Computed values

bare θ-TaN(0001), ending in Ta, ordered monolayer of the thiol C18H38S (R-SH → RS* + ½ H2, R = octadecyl), 3.84 molecules per nm², 2 per cell / BEEF-vdW on rev-vdW-DF2 geometries (remark: this kind of calculation missed its lab check; such changes were mostly too negative) / work function shift relative to the uncoated surface: -1.80 eV
ordered Hf0.5Zr0.5O2 in #7, (La(Hf)–V(O)) defect complex, polar orthorhombic phase, Hf and Zr in alternate (001) planes, charge -1, on the O site with 2 Hf at 2.04 to 2.13 Å and 1 Zr at 2.17 Å, atom: Hf with 6 O at 2.03 to 2.24 Å, 2.2 Å from the defect / HSE06 ΔSCF on r2SCAN geometries (remark: such values missed their lab check, which had only other elements; the frozen core may make Hf's shifts 10 to 20% too large) / Hf 4f BE shift vs. pristine crystal: -0.88 eV
Al2SbAs in P-4m2, Ti on Al's site, an ordered alloy / r2SCAN+rVV10 (remark: the spin is unsure) / number of unpaired electrons per defect of charge +1: 0.0 / number of unpaired electrons per defect of charge 0: 1 / number of unpaired electrons per defect of charge -1: 2 / Ti local moment for q = 0 (PAW sphere): 0.89 μ_B / Ti local moment for q = -1 (PAW sphere): 1.50 μ_B
amorphous Ga2O3, Ga atom (bonded to 5 O; 2.75 Å from the defect) at interstitial H (charge +1; as a hydroxyl; nearest metals Ga at 2.3 Å, Ga at 2.6 Å, Ga at 2.7 Å, Ga at 2.7 Å and Ga at 2.9 Å) / LAK on r2SCAN geometries (remark: such values missed their lab check; a learned potential made the glass) / ⁷¹Ga quadrupolar coupling constant C_Q: 18.4 MHz
reaction N2H4* → 2 NH2* on Ru(0001) precovered with 1.3 dmbd per nm², 1.59 nm² cell, dmbd: 2,3-dimethylbutadiene / harmonic transition-state theory on optB88-vdW//rev-vdW-DF2 (remark: the same calculation in rev-vdW-DF2 missed its lab check on clean surfaces' barriers; any barrier to entering the layer is left out) / log10(s_r) at 300 °C, with s_r the reactive sticking coefficient without blocking by the layer: 0.0
amorphous SiO2 with 4.1 OH per nm², band of the O-H stretch of hydrogen-bonded OH bonded to Si (the higher in wavenumber of 2 such; one mode per cell) at the reacting site before the step O-H* + O-MoCl4* → (O)2MoCl3* + HCl (earlier: MoCl5 binds at O-H and loses Cl as HCl), 1.5 nm² cell / r2SCAN+rVV10 (remark: such values missed their lab check in r2SCAN+rVV10; one small patch, and a learned potential made the glass; rough for a hydrogen-bonded group) / anharmonic frequency (Morse estimate): 3485 cm⁻¹
bare monoclinic HfO2(001), surface O atom (bonded to 2 Hf, and to Si of the adsorbate; 0.1 Å above the adsorbate-free surface's top heavy atom) beside reacted SiMe3(NHSiMe3) (split into C3H10NSi (on Hf) and C3H9Si (on O)), coverage 0.95 per nm² / r2SCAN ΔSCF on r2SCAN+rVV10 geometries (remark: its lab check passed, but had no case like this; the surface is metastable, as it has a lower form; other products may be lower) / O 1s binding energy (referenced to the vacuum level of the adsorbate-free surface, calibrated to one measured line): 536.93 eV / ΔE_B(O 1s) relative to the substrate line: 0.88 eV / initial-state term of ΔE_B(O 1s) relative to the substrate line: 0.40 eV / relaxation contribution to the O 1s chemical shift with respect to the substrate peak: 0.48 eV
a-In-Zn-O (cation ratio In:Zn = 2:1), Zn atom (bonded to 3 O; to 4 O without the defect; 1.82 Å from the defect) at an O vacancy (charge 0; the missing O was bonded to 3 In and 1 Zn; nearest metals In at 1.6 Å, Zn at 1.8 Å, In at 2.0 Å, In at 2.9 Å and In at 3.7 Å) / HSE06 on r2SCAN geometries (remark: such values missed their lab check; a learned potential made the glass; includes a lasting rearrangement of the glass) / ⁶⁷Zn quadrupole coupling C_Q (eQV_zz/h): 30.3 MHz
4H-silicon carbide, (Mg(Si)–P(C)) defect complex, 4H polytype, charge +2, spin 3/2, on the quasi-cubic site of C and the quasi-cubic site of Si, about C3v symmetry, nucleus: Si with 4 C at 1.85 to 1.93 Å, 1.89 Å from the atom with the most spin, mean of 3 alike / PBEsol on HSE06 geometries (remark: the isotropic part lacks core polarization) / A_iso(²⁹Si): 5.21 MHz / ²⁹Si dipolar hyperfine coupling T (A∥ = a_iso + 2T): -0.63 MHz
atomic O on the Si-terminated tetragonal MoSi2(112) surface, the most weakly bound atom of an adsorbed layer of 9.7 O atoms/nm² (8 per cell), with the others left on the surface, most stable site / rev-vdW-DF2 (remark: the layer reconstructs the surface, and other reconstructions may be lower; metastable, as a structure with another adatom moved lies lower) / perpendicular height of oxygen measured from the outermost atoms of the clean surface: 1.04 Å / nearest O–Si separation: 1.68 Å / distance d_O–O to the nearest neighbouring O of the overlayer: 2.57 Å / O Bader charge: -1.58 e
amorphous In-Ga-Zn oxide (In:Ga:Zn = 2:1:2), O atom (neighbours Zn at 1.97 Å (which has 4 O), In at 2.04 Å (6 O), In at 2.09 Å (5 O)), defect-free, quenched sample 6, 1 eV broadening, energy scale calibrated to ZnO's measured peak / r2SCAN with a full core hole (remark: such values missed their lab check; a learned potential made the glass) / O K-edge absorption threshold (taken at a cross-section of 0.25 Mb): 531.72 eV / centre of gravity of the oxygen K-edge X-ray absorption spectrum over 528–548 eV: 538.24 eV / X-ray absorption peak energy E_p (O K edge, 1st of 4 peaks): 533.3 eV / absorption peak position E_peak at the O K edge (peak 2 of 4): 535.2 eV / energy of the 3rd of 4 absorption maxima at the oxygen K edge: 538.9 eV / energy of the 4th of 4 peaks in the oxygen K-edge X-ray absorption spectrum: 543.1 eV
6-atom tungsten nucleus on the graphene surface, lowest heaped or upright form / r2SCAN+rVV10 / minimum W–W distance within the cluster: 2.44 Å / shortest adsorbate–C(surface) distance: 2.31 Å / cluster charge by Bader (QTAIM) partitioning: 1.44 e / net Hirshfeld spin moment of the cluster: 0.0 μ_B / cluster adhesion energy referenced to the unrelaxed gas-phase cluster in its supported shape (positive means bound): 3.81 eV
ruthenium monosilicide in #221, vacancy-assisted hafnium migration, on Ru's site, paired with a vacancy of Ru / r2SCAN (remark: not checked against measurements; may not be converged with the cell's size) / solute–vacancy binding energy (positive = attractive): 0.38 eV
Si(001)-(2×1):Br, neutral Bi atom on Si's site, 2.36 nm² cell / r2SCAN+rVV10 / mean bond distance from Bi in the top atomic layer to neighbouring host atoms: 2.76 Å / mean Bi–host bond distance with Bi in the 2nd atomic layer: 2.70 Å / ⟨d(Bi–host)⟩, layer 3, between dimer rows: 2.66 Å / average Bi bond length to host neighbours, layer 3 (under a dimer row): 2.64 Å / mean bismuth–host bond length in the fourth atomic layer between the dimer rows: 2.66 Å / mean Bi–host bond length at a layer-4 site under a dimer row: 2.62 Å
clean bixbyite Y2O3(111) surface, surface O atom (bonded to H and 3 Y; 0.2 Å above the adsorbate-free surface's top heavy atom) beside reacted HCOOH (split into CHO2 (on Y) and H (on O)), coverage 0.52 per nm² / r2SCAN on r2SCAN+rVV10 geometries (remark: other products may be lower) / Bader charge on O in the ground state: -1.42 e / q_Bader(O) with the core hole (hole charge included): -0.90 e
reactant complex of the gas-phase insertion Ni(tmeda)Cl2 + SiF2 → Ni(SiClF2)(tmeda)Cl, triplet; tmeda: tetramethylethylenediamine / ωB97M-V//ωB97X-D3(BJ) (remark: not checked against measurements) / enthalpy at 298 K with respect to the infinitely separated reactants: -84.3 kJ/mol
the aqueous cleavage of the Si-O bond of Si(OH)3-OSiH3 (a cluster model of SiO2) by H3PO4 with H3O⁺, 3 further explicit waters, etchant at 1 mol/L, its parts already together, an alternative to the lowest path found, associative path / PBE0-D3(BJ)/SMD//B3LYP-D4 (remark: this method missed its lab check) / largest free energy barrier at 25 °C measured from the reactants or any preceding minimum: 78.3 kJ/mol
[Zr(C9H6NO)(OH)(H2O)4]2+ cation in aqueous media, pentagonal bipyramidal, singlet, ligand bound by 1 phenolic O and 1 ring N; ligand, in any protonation state: 8-hydroxyquinolinate / B3LYP-D4/C-PCM with 12 explicit outer waters / mean Zr–O bond length to the ligand's phenol group: 2.110 Å / average distance from zirconium to the nitrogen donor in the ligand's ring: 2.354 Å / mean Zr–OH bond distance: 1.978 Å / average zirconium–water bond length: 2.249 Å / number of solute–outer water hydrogen bonds with the solute as donor: 7 / number of solute–outer water hydrogen bonds with the solute as acceptor: 3
c-Ge (Fd-3m) at a substitutional Cd doping level of 3.4×10²⁰ cm⁻³ (atomic fraction 0.781%), periodic array of neutral dopants, at the undoped r2SCAN lattice, no spin-orbit coupling, conduction band edge taken at L / r2SCAN (remark: the same calculation in HSE06 missed its lab check) / ΔE_BM (pristine host, rigid-band model, equal hole density): 0.637 eV / optical m* (undoped host, RBA, same hole density p): 0.287 mₑ / unscreened ħω_p (undoped host, rigid bands, same hole concentration): 1.81 eV
solid Cr(C7H5F3)(C7H5N) (C7H5F3 has SMILES FC(F)(F)c1ccccc1, C7H5N has SMILES N#Cc1ccccc1), molecular crystal, space group P21/c, 4 formula units per primitive cell / PBE0-D4//rev-vdW-DF2 (remark: the same calculation in rev-vdW-DF2 missed its lab check on differences between like compounds; melting and decomposition are ignored; this method overstates metal-organics' vapor pressures, on average over tenfold) / decadic logarithm of the saturation pressure p_sat in Pa at 25 °C: -0.8 / decadic logarithm of the saturation pressure p_sat in Pa at 75 °C: 1.6 / decadic logarithm of the saturation pressure p_sat in Pa at 125 °C: 3.4 / decadic logarithm of the saturation pressure p_sat in Pa at 175 °C: 4.8 / T_sub at a vapor pressure of 1 Torr: 362 K
reaction Rh(CH2CHCHCH2)(Cp)* → Rh(CH2CHCHCH)(Cp)* + H* on Rh(111) precovered with 12.7 H per nm², 1.57 nm² cell / RPBE//rev-vdW-DF2 (remark: it binds differently on the clean surface) / E_TS(covered) − E_TS(clean), both relative to the gas phase: 1.36 eV
hydroxylated (0001) surface of α-Al2O3 with a bridging OH density of 15.3 nm⁻², surface O atom (bonded to H and 2 Al, and to Al of the adsorbate; donating 2 H bonds to O; 0.1 Å above the adsorbate-free surface's top heavy atom) beside the adsorbed product of the step O-AlEt2* + O3 → O-AlEt(CH2CH2-OOOH)* (earlier: AlEt3 monomer binds at O-H and loses Et as C2H6), coverage 0.73 per nm² / PBEsol ΔSCF on r2SCAN+rVV10 geometries (remark: its lab check passed, but had no case like this; the product may have lower forms) / O 1s binding energy (referenced to the vacuum level of the adsorbate-free surface, calibrated to one measured line): 535.84 eV / ΔE_B(O 1s) relative to the substrate line: 1.50 eV
a-W36Si54C10, melt-quenched / PBEsol (remark: a learned potential made the glass) / typical spacing between each carbon atom and the closest other carbon atom: 2.94 Å / typical nearest-neighbour distance from C to W: 2.08 Å / typical nearest-neighbour distance from C to Si: 2.11 Å / typical spacing between each tungsten atom and the closest other tungsten atom: 2.85 Å / typical nearest-neighbour distance from W to Si: 2.48 Å / typical spacing between each silicon atom and the closest other silicon atom: 2.48 Å
reaction Co(tmeda)Cl2(g) + H2O(g) → Co(s) + tmeda(g) + 1/2 O2(g) + 2 HCl(g), tmeda: tetramethylethylenediamine / ωB97M(2) with measured sublimation enthalpies (remark: the same calculation in ωB97M-V missed its lab check) / heat of reaction at 298 K (ΔH): 4.01 eV
gas-phase dissociation MgH(NEt2) → Mg(NEt2) + H / PBE0-D3(BJ)//ωB97X-D3(BJ) (remark: not checked against measurements) / bond dissociation energy D_0: 2.83 eV
B1 magnesia, (B(Mg)–Sc(Mg)) defect complex, charge +1, spin 1/2, about Cs symmetry / HSE06 / total spin population on the B atoms: 0.66 electrons / total spin population on the Mg atoms: 0.05 electrons / total spin population on the O atoms: 0.29 electrons / total spin population on the Sc atoms: 0.00 electrons
gas-phase MoH2Cl2···SiH4 adduct formed prior to ligand exchange to MoH3Cl and SiH3Cl, triplet / ωB97M-V//ωB97X-D3(BJ) (remark: not checked against measurements) / enthalpy at 298 K with respect to the infinitely separated reactants: -24.9 kJ/mol
a-In-Ga-O (cation ratio In:Ga = 1:2), In atom (bonded to 5 O; 3.43 Å from the defect) at interstitial H (charge +1; as a hydroxyl; nearest metals Ga at 2.3 Å, Ga at 2.7 Å, In at 2.7 Å, Ga at 2.8 Å and Ga at 2.9 Å) / r2SCAN (remark: not checked against measurements; a learned potential made the glass; includes a lasting rearrangement of the glass; without the cell's charged background, about 0.2 eV higher per unit of positive charge; with the core hole its sign may differ) / In 1s binding energy shift in the initial-state approximation, relative to the In mean in the pristine film: 0.00 eV / defect-induced initial-state shift in the In 1s binding energy of the same atom: 0.01 eV
Hf(NH2)Br4* on Hf/N-terminated HfN(100) / rev-vdW-DF2 (remark: this method missed its lab check) / energy of formation from Hf(s), HBr(g), NH3(g) and H2(g): -11.23 eV
P-site-doped BP (F-43m) with 6.7×10²⁰ Ge atoms per cm³ (1.56% of that sublattice), periodic array of neutral dopants, at the undoped r2SCAN lattice, no spin-orbit coupling / HSE06 on r2SCAN geometries (remark: not checked against measurements) / Fermi-surface band velocity as a fraction of the undoped band's, corrected for folding by the dopant superlattice: 0.94 / Fermi-surface spectral weight of the unfolded band: 82 % / Ge character of the band at the Fermi surface: 5.9 % / wavefunction weight of the undoped band on the replaced atom at k_F: 0.9 %
molybdenum phosphide in #187, vacancy-assisted beryllium migration, on Mo's site, paired with a vacancy of Mo, rich limits set by the pure elements or spontaneous vacancies, ignoring other compounds / r2SCAN (remark: this method missed its lab check; a structure wasn't relaxed in its final electronic state; an upper bound; diffusion in real samples may be far faster) / Mo-rich activation energy for diffusion via equilibrium vacancies: 5.97 eV / P-rich activation energy for diffusion via equilibrium vacancies: 4.55 eV
monolayer of WS2, one impact of a neutral 25 eV Ar atom, incident along the normal, on a line that passes 1.08 Å from S at the top and 1.12 Å from W 1.6 Å below the top, slab at 0 K, depths below the host's highest atom, negative above it / r2SCAN molecular dynamics (remark: one trajectory, not a mean) / instantaneous penetration depth of the projectile at 1.2 fs: -3.57 Å / instantaneous penetration depth of the projectile at 7.1 fs: -2.92 Å / instantaneous penetration depth of the projectile at 13 fs: -2.27 Å / instantaneous penetration depth of the projectile at 19.2 fs: -1.63 Å / instantaneous penetration depth of the projectile at 26.5 fs: -1.00 Å / instantaneous penetration depth of the projectile at 39.2 fs: -0.38 Å